Within dielectric-dependent r²SCAN hybrid on r²SCAN geometries, interstitial W at a vacancy Frank partial dislocation in silicon [Fd-3m] (Burgers vector 1/3⟨111⟩, line along ⟨110⟩, fault plane (111), core structure: 5/7 ring, with every atom fourfold, one defect per 15.4 Å of line) (remark: the same calculation in r2SCAN missed its lab check) is found to have a binding energy to the dislocation (positive if they attract, charge 0) of 1.58 eV. Within r²SCAN, He_i at the C-terminated core of the Lomer dislocation in silicon carbide [F-43m] (Burgers vector 1/2⟨110⟩, line along ⟨110⟩, glide plane (001), core structure: 5/7 ring, one defect per 12.3 Å of line) (remark: this method missed its lab check in Si; the crystal between the cell's cores is strongly sheared) is found to have a binding energy to the dislocation (positive if they attract, Fermi level 0.34 eV above the valence band) of 1.50 eV and a binding energy to the dislocation (positive if they attract, Fermi level 1.66 eV above the valence band) of 1.50 eV. Within dielectric-dependent r²SCAN hybrid on r²SCAN geometries, C on As's site at the B core of the 30° Shockley partial in BAs [F-43m] (Burgers vector 1/6⟨112⟩, line along ⟨110⟩, glide plane (111), core structure: glide set, with its core atoms paired along the line, one defect per 13.5 Å of line) (remark: the same calculation in r2SCAN missed its lab check in Si; includes the potential of a charged line, which depends on the cell) is found to have a binding energy to the dislocation (positive if they attract, charge -1) of 0.41 eV. Within HSE06 on r²SCAN geometries, O interstitial at the As core of the perfect 60° dislocation in gallium arsenide [F-43m] (Burgers vector 1/2⟨110⟩, line along ⟨110⟩, glide plane (111), core structure: glide set, with a 5/7 ring and a single period, one defect per 16.0 Å of line) (remark: the same calculation in r2SCAN missed its lab check in Si) is found to have a binding energy to the dislocation (positive if they attract, charge 0) of 1.07 eV. Within HSE06 on r²SCAN geometries, Al-site Cu at the 30° Sb-core Shockley partial in aluminum antimonide [F-43m] (Burgers vector 1/6⟨112⟩, line along ⟨110⟩, glide plane (111), core structure: glide set, with its core atoms paired along the line, one defect per 17.5 Å of line) (remark: the same calculation in r2SCAN missed its lab check in Si; includes the potential of a charged line, which depends on the cell) is found to have a binding energy to the dislocation (positive if they attract, Fermi level 0.14 eV above the valence band) of 0.90 eV and a binding energy to the dislocation (positive if they attract, Fermi level 1.01 eV above the valence band) of 0.62 eV. Within PBEsol, Cl_i at the ⟨100⟩ edge dislocation in tantalum [Im-3m] (Burgers vector b = ⟨100⟩, ξ = ⟨011⟩, glide on (011), linear defect density of 1 per 9.3 Å) (remark: the same calculation in r2SCAN missed its lab check) is found to have a binding energy to the dislocation (positive if they attract) of 2.84 eV. Within HSE06 on r²SCAN geometries, B on Al's site at the As core of the 90° Shockley partial in AlAs [F-43m] (Burgers vector 1/6⟨112⟩, line along ⟨110⟩, glide plane (111), core structure: glide set, with the double-period reconstruction, one defect per 16.1 Å of line) (remark: the same calculation in r2SCAN missed its lab check in Si) is found to have a binding energy to the dislocation (positive if they attract, charge 0) of 0.47 eV. Mn substituting for In at the In core of a 90° Shockley partial in indium phosphide [F-43m] (Burgers vector 1/6⟨112⟩, line along ⟨110⟩, glide plane (111), core structure: glide set, with the double-period reconstruction, one defect per 16.7 Å of line) was studied in HSE06 on r²SCAN geometries (remark: the same calculation in r2SCAN missed its lab check in Si; includes the potential of a charged line, which depends on the cell), where its binding energy to the dislocation (positive if they attract, Fermi level 64% of the way up the gap, charge +1 at the core and -1 in the bulk) equals 0.50 eV, its binding energy to the dislocation (positive if they attract, charge +1) equals 2.16 eV and its binding energy to the dislocation (positive if they attract, charge -1) equals -0.30 eV.